Simulation summary

formula & space group & case & functional & remark & result \\
\hline
Li2LaIn & Fm-3m & on the lattice of Li2LuIn & DFT-LDA & doubtful & density of states within about 0.2 eV of the Fermi level 0.246 states/eV per atom; mean Fermi velocity 3.780 10⁵ m/s \\
YLuAl2O6 & P-3m1 & +2% biaxial strain in the (10-10) plane, other dimensions held & r2SCAN meta-GGA & - & hole mass (harmonic mean over directions) 1.293 m_e; energy relative to the unstrained cell 11.56 meV/atom; mean in-plane stress, positive in tension 8.270 GPa \\